* RbMgPdF5 (Imma, No. 74): r2SCAN+rVV10 heat of formation -2.8 eV atom⁻¹
* Ba3Fe2O7 (Cmce, No. 64): HSE06 site magnetic moment (max.) 3.23 Bohr magnetons, magnetisation μ_0M 0.00 T, energy change from FM to the most stable non-FM ordering -4 meV per magnetic atom
* ScNi2CuZn2 (P6/mmm, No. 191): r²SCAN heat of formation -0.3 eV atom⁻¹
* Ac2VTcO6 (P2_1/c, No. 14): r²SCAN site magnetic moment (max.) 1.80 Bohr magnetons, magnetisation μ_0M 0.00 T, energy change from FM to the most stable non-FM ordering -267 meV per magnetic atom